[HSE06] Ti4N2O5 [I4cm], on the lattice of Zr4N2O5: lowest optical phonon at the zone centre (negative if imaginary) = -97.25 cm⁻¹
[LAK] Ta₂GaSe₂ [R3̄m, rhombohedral] (remark: doubtful: it includes the strain energy of another functional's geometry): formation energy = -0.38 eV/atom